## Ta2O5 (space group Cmmm), +1% biaxial strain in the (100) plane
optB88-vdW results
strain-induced change in total energy: 4.310 meV/atom
average in-plane stress (σxx + σyy)/2 (tensile > 0): 4.906 GPa

## Ge2SiC2 (space group R3m)
r²SCAN results
near-Fermi-level density of states (DOS, window half-width ≈ 0.2 eV): 0.229 states/eV per atom

## Sr2TiSnO6 (space group P4/mmm), P4/mmm order with 33% unlike pairs
r²SCAN results
theoretical energy band gap: 2.3 eV

## Re3CuZn4 (space group Im-3m)
MS2 results
remark: doubtful: it includes the strain energy of another functional's geometry
ΔHf: 0.5 eV/atom

## TaZn2 (space group P63/mmc)
PET-OMat-S (machine-learned potential) results
ΔHf: -0.1 eV/atom

## MnCoSi (space group P63/mmc)
GGA-PBEsol results
net magnetization: 0.8 μB per atom

## orthorhombic SiSe2, -1.5% isotropic strain within the (001) plane
CHGNet 0.3.0+D3(BJ) (machine-learned potential) results
strain-induced change in total energy: 0.942 meV/atom
average in-plane stress (σxx + σyy)/2 (tensile > 0): -0.419 GPa

## CdI2-type MgCl2, +1.5% biaxial strain in (0001), no Poisson relaxation
rVV10 results
directionally averaged hole effective mass (harmonic mean): 1.195 m0
strain-induced change in total energy: 2.796 meV/atom
average in-plane stress (σxx + σyy)/2 (tensile > 0): 1.294 GPa

## Ca2AlTaO6 (space group I4/m)
GW (G₀W₀@PBEsol) results
theoretical energy band gap: 6.1 eV

## cubic perovskite PbSnO3
r²SCAN results
ΔHf: -1.5 eV/atom

## gamma-Li3PO4
GGA-PBEsol results
electron effective mass: 0.62 m0

## RhTe2 (space group Pnnm)
GGA-PBEsol results
ρ_calc: 8.457 g cm⁻³
average nearest-neighbor distance ⟨dNN⟩: 2.640 Å
lattice parameter along the a axis: 5.396 Å
lattice parameter b: 6.402 Å
cell parameter along the c axis: 4.071 Å
mean distance d_avg of the 6 nearest atoms from the Rh site: 2.655 Å
measured: RhTe2 (pyrite, Pa-3): density = 8.89 g/cm³ (polycrystal, X-ray density from lattice parameter)